## USbBi (space group P4/nmm)
r2SCAN meta-GGA results
near-Fermi-level density of states (DOS, window half-width ≈ 0.4 eV): 0.964 states/eV per atom
max. atomic spin moment m_s: 2.275 μ_B